## K2 Pb1 Si1 Te4 (space group C2/m, #12), aluminum dopant on a silicon site, 16.7% Al substitution
DFT-PBE results
length of lattice vector a: 16.82 Å
b-axis length: 4.216 Å
c-axis length: 7.916 Å
mean distance between the dopant and its 6 nearest neighbours: 2.870 Å
ΔV_atom/V_atom: 0.034 %